Calculated properties

Task: estimate the MACE-MPA-0 (machine-learned potential) result for W2MoGeSi5 (Cm) (+3% (100) biaxial strain, out-of-plane dimension fixed).
Answer: strain energy E_s 45.40 meV atom⁻¹ and mean in-plane stress σ_∥ (positive = tensile) 15.94 GPa

Q: What does Stillinger-Weber (force field) give for ordered Hg0.5Zn0.5S (P3m1) ((0001) biaxial strain, ε = -3%)?
A: The strain energy E_s is 15.80 meV atom⁻¹ and the mean in-plane stress σ_∥ (positive = tensile) is -3.471 GPa.

Task: estimate the PET-OMat-S (machine-learned potential) result for Li2PdIn (F-43m) (under uniaxial strain of +1% in the [111] direction).
Answer: strain energy E_s 0.449 meV atom⁻¹ and σ (uniaxial, tension positive) 0.841 GPa

Q: What does CHGNet 0.3.0 (machine-learned potential) give for WNi (P4/mmm) ((001) biaxial strain, ε = +1.6%)?
A: The strain energy E_s is 4.542 meV atom⁻¹ and the mean in-plane stress σ_∥ (positive = tensile) is 3.363 GPa.

Q: What does GFN1-xTB (tight binding) give for ordered AlP0.5As0.5 (R3m) (under uniaxial strain of +0.75% in the [11-20] direction)?
A: The strain energy E_s is 0.334 meV atom⁻¹ and the σ (uniaxial, tension positive) is 0.658 GPa.

Q: What does LDA give for FeTi2S4 (C2/m) (+3% (001) biaxial strain, out-of-plane dimension fixed)?
A: The strain energy E_s is 24.89 meV atom⁻¹ and the mean in-plane stress σ_∥ (positive = tensile) is 8.562 GPa.

Q: What does PET-OMat-S (machine-learned potential) give for TiMoN2 (Cc) ((100) biaxial strain, ε = +1.5%)?
A: The strain energy E_s is 8.140 meV atom⁻¹ and the mean in-plane stress σ_∥ (positive = tensile) is 8.418 GPa.

Task: estimate the PBE result for Ba2SnTiO6 (P4/mmm) (under uniaxial strain of +1% in the [100] direction).
Answer: strain energy E_s 0.821 meV atom⁻¹ and σ (uniaxial, tension positive) 2.037 GPa